Simulation summary

| formula | case | method | remark | reverse barrier (from the adsorbed products) [eV] |
|---|---|---|---|---|
| α-cristobalite SiO2(101) with 4.9 single silanols per nm² | etch step (*O)3Si(OH) + HCl(g) + H2O(g) → (*O)3SiCl + H2O(g) + H2O(g) (HCl replacing OH, with H2O as the proton's relay), 1.63 nm² cell | rev-vdW-DF2//r²SCAN+rVV10 | r2SCAN+rVV10 missed its lab check on barriers; a higher saddle may lie on the way; the saddle covers only a later part of the step; the saddle covers only part of the step | 0.37 |